We ran N12 on a (101)-oriented surface of W2La3N6 [I4/mmm] (11.7 Å film) and found that its electronic DOS in a window of about ±0.2 eV centered on the Fermi energy is 0.297 states/eV per atom.

We ran r2SCAN meta-GGA on a (10-10)-oriented surface of Ga3FeMg2 [P63/mmc] (9.0 Å film) and found that its electronic DOS in a window of about ±0.2 eV centered on the Fermi energy is 0.406 states/eV per atom, its spin polarization near the Fermi level is -18.65 % and its largest atomic spin magnetic moment is 2.670 μ_B.

When a (10-10)-oriented surface of Hf4CN3 [P-3m1] (13.6 Å film) is calculated with DFT (PBEsol), the electronic DOS in a window of about ±0.2 eV centered on the Fermi energy is 0.313 states/eV per atom.

When a (11-20) surface slab of calcium digermanide (about 10 Å thick) is calculated with AM05, the electronic DOS in a window of about ±0.2 eV centered on the Fermi energy is 0.547 states/eV per atom.